Computed values

YScGa3 in #63 / r2SCAN meta-GGA / nearest neighbours (Ga–Ga): 2.38 Å / nearest neighbours (Sc–Ga): 2.83 Å / nearest neighbours (Y–Ga): 3.12 Å
CaPd5As2 in #71 / r2SCAN meta-GGA / nearest neighbours (Pd–As): 2.40 Å / nearest neighbours (Ca–As): 3.11 Å
Y5As4P in #87 / r2SCAN meta-GGA / nearest neighbours (Y–P): 2.86 Å / nearest neighbours (Y–As): 2.90 Å
OsO2Br2 in #139 / r2SCAN+rVV10 / nearest neighbours (Os–O): 1.85 Å / nearest neighbours (Os–Br): 2.49 Å
ErAu3 in #59 / r2SCAN meta-GGA / nearest neighbours (Au–Au): 2.93 Å / nearest neighbours (Er–Au): 2.96 Å
Ag3Bi4S8 in #12 / r2SCAN meta-GGA / nearest neighbours (Ag–S): 2.69 Å / nearest neighbours (Bi–S): 2.75 Å
VHSe in #11 / r2SCAN+rVV10 / nearest neighbours (V–H): 1.82 Å / nearest neighbours (V–Se): 2.39 Å
Nb2Be17 in #166 / r2SCAN meta-GGA / nearest neighbours (Be–Be): 2.11 Å / nearest neighbours (Nb–Be): 2.59 Å
Ni3MnS4 in P-43m / r2SCAN meta-GGA / nearest neighbours (Mn–S): 2.17 Å / nearest neighbours (Ni–S): 2.20 Å
Bi4CoS7 in #12 / r2SCAN meta-GGA / nearest neighbours (Co–S): 2.36 Å / nearest neighbours (Bi–S): 2.61 Å
ZrNb in #129 / r2SCAN meta-GGA / nearest neighbours (Nb–Nb): 2.79 Å / nearest neighbours (Zr–Nb): 3.01 Å
PaCo6Si4 in #187 / r2SCAN meta-GGA / nearest neighbours (Co–Si): 2.26 Å / nearest neighbours (Pa–Si): 2.92 Å
Ba2GeS3F2 in #62 / r2SCAN meta-GGA / nearest neighbours (Ge–S): 2.18 Å / nearest neighbours (Ba–F): 2.66 Å
Ta6RhSn in #200 / r2SCAN meta-GGA / nearest neighbours (Ta–Ta): 2.56 Å / nearest neighbours (Ta–Rh): 2.91 Å / nearest neighbours (Ta–Sn): 2.93 Å
Fe4Ni3Pd in #51 / r2SCAN meta-GGA / nearest neighbours (Fe–Fe): 2.45 Å / nearest neighbours (Fe–Ni): 2.52 Å / nearest neighbours (Ni–Pd): 2.57 Å
Sc2InSe in #166 / r2SCAN meta-GGA / nearest neighbours (Sc–Se): 2.69 Å / nearest neighbours (Sc–In): 3.04 Å
LaAg4In2 in I4/mmm / r2SCAN meta-GGA / nearest neighbours (Ag–Ag): 2.77 Å / nearest neighbours (In–In): 2.87 Å / nearest neighbours (La–Ag): 3.15 Å
Ba3Fe2Sn7 in #65 / r2SCAN meta-GGA / nearest neighbours (Fe–Sn): 2.65 Å / nearest neighbours (Ba–Sn): 3.47 Å
RhIrAl2 in P4/mmm / r2SCAN meta-GGA / nearest neighbours (Rh–Al): 2.58 Å / nearest neighbours (Ir–Al): 2.59 Å
K2Li3I5 in C2/m / r2SCAN+rVV10 / nearest neighbours (Li–I): 2.72 Å / nearest neighbours (K–I): 3.55 Å
Y8GaGe5 in #82 / r2SCAN meta-GGA / nearest neighbours (Y–Ge): 2.89 Å / nearest neighbours (Y–Ga): 2.92 Å
InSnSeI in #156 / r2SCAN+rVV10 / nearest neighbours (Sn–Se): 2.85 Å / nearest neighbours (In–I): 3.31 Å
Ba3Mg2In in #65 / r2SCAN meta-GGA / nearest neighbours (Ba–In): 3.66 Å / nearest neighbours (Ba–Mg): 3.76 Å
UO2At in #63 / r2SCAN+rVV10 / nearest neighbours (U–O): 2.06 Å / nearest neighbours (U–At): 3.26 Å
NaThCoH6 in #216 / r2SCAN meta-GGA / nearest neighbours (Co–H): 1.68 Å / nearest neighbours (Na–H): 2.47 Å / nearest neighbours (Th–H): 2.47 Å
CaRh12B6 in #166 / r2SCAN meta-GGA / nearest neighbours (Rh–B): 2.19 Å / nearest neighbours (Ca–Rh): 3.30 Å
Na3Bi3US8 in R-3m / r2SCAN+rVV10 / nearest neighbours (U–S): 2.72 Å / nearest neighbours (Bi–S): 2.82 Å / nearest neighbours (Na–S): 2.89 Å
Pr2Bi in #139 / r2SCAN+rVV10 / nearest neighbours (Pr–Pr): 3.28 Å / nearest neighbours (Pr–Bi): 3.31 Å
half-Heusler MnIrSb / r2SCAN meta-GGA / nearest neighbours (Ir–Sb): 2.65 Å / nearest neighbours (Mn–Ir): 2.65 Å
MgZrTi2C in #123 / r2SCAN meta-GGA / nearest neighbours (Ti–C): 2.14 Å / nearest neighbours (Zr–C): 2.28 Å / nearest neighbours (Mg–Zr): 3.03 Å
Mn2Fe3 in #15 / r2SCAN meta-GGA / nearest neighbours (Fe–Fe): 2.50 Å / nearest neighbours (Mn–Fe): 2.56 Å
V2O3 in #14 / r2SCAN+U / nearest neighbours (V–O): 1.92 Å